Simulation summary

Task: estimate the DFT-r2SCAN result for an O atom (bonded to 3 In and 1 Zn at 1.93 to 2.45 Å) in a-InGaZnO4 (low density, 5.24 g/cc) (quenched structure 1, no defects) (remark: such values missed their lab check; a learned potential made the glass).
Answer: ¹⁷O quadrupole coupling constant (C_Q) 3.68 MHz and quadrupolar asymmetry parameter ηQ 0.44